* rhombohedral Nb3V3Ga2 in R32: SevenNet-0 (machine-learned potential) formation energy -0.17 eV per atom
* orthorhombic TiVO4 (010) in Pmn21, 7.4 Å film: GGA-PBE work function 4.79 eV